formula; space group; case; theory; remark; result; observed
Ag3Ga; P-6m2, No. 187; cell parameters taken from AuAg3; GGA-PBEsol; -; room-temperature resistivity 6 μΩ·cm; -
ordered Ta5Mo0.5W0.5; C2/m, No. 12; (001) biaxial strain, ε = +1.5%; PET-MAD-S 1.6 (machine-learned potential); -; cell volume per atom 18 Å3/atom; -
CuInLa2; Fm-3m, No. 225; cell parameters taken from La2AgCu; GGA-PBEsol; -; "electronic density of states near the Fermi level (within about 0.2 eV) 1.085 states/eV per atom; Fermi velocity averaged over the Fermi surface 3.104 10⁵ m/s"; -
double perovskite ScBa2SbO6; -; -; vdW-DF3-opt1; -; cell volume per atom 14 Å3/atom; -
SiGe; Pmma; -; GW (G₀W₀@HSE06); -; calculated direct gap Eg,dir 1.333 eV; -
scandium tantalate (ScTaO4); C2/c, No. 15; -; r2SCAN meta-GGA; without LO-TO splitting; highest Γ-point phonon frequency 822 cm-1; -
KCd2BO3BrCl; R3; -; GGA-PBEsol; -; static dielectric constant κ 6; -
ordered Ba0.5Sr0.5Cl2; R-3m, No. 166; -; SevenNet-l3i5 (machine-learned potential); -; "shear modulus (VRH average) 9.68 GPa; Hill Young's modulus EH 26.28 GPa; C11 42.04 GPa; C12 23.64 GPa; C13 25.84 GPa; C33 40.70 GPa"; -
AgCo7; Fm-3m, No. 225; -; GGA-PBEsol; -; "C44 146.6 GPa; largest local magnetic moment (spin contribution) 1.668 Bohr magnetons; Poisson's ratio (Voigt–Reuss–Hill average) 0.305; aggregate compressional wave velocity VP 6.021 km s⁻¹; transverse elastic wave velocity in the polycrystal 3.187 km s⁻¹; ΘD (elastic) 474.0 K"; -
SnCa3Sr3S8; R-3m, No. 166; -; PET-OMAD-S (machine-learned potential); -; bulk modulus 49 GPa; -
ZnAuY4; P4/mmm, No. 123; -; SevenNet-0 (machine-learned potential); -; cell volume per atom 27 Å3/atom; -
1T-hafnium diselenide; -; sheared by +1.8% between the [1-100] and [11-20] axes; HSE06 hybrid DFT; -; calculated band gap 1.1 eV; unstrained HfSe2 (P-3m1): band gap 1.1 eV